Simulation summary

Crystal, Space group, Case, Method, Remark, O 1s core-level shift (CLS) referenced to the ideal bulk crystal [eV]
cubic Y2O3, Ia-3, "Ca on Y's site next to Ge on Y's site, charge 0, on the Y site with 6 O at 2.25 to 2.33 Å, atom: O with 1 Ge at 1.80 Å, 2 Y at 2.48 Å and 1 Ca at 2.62 Å, 1.8 Å from the defect", HSE06 ΔSCF on r2SCAN geometries, such values missed their lab check, 0.87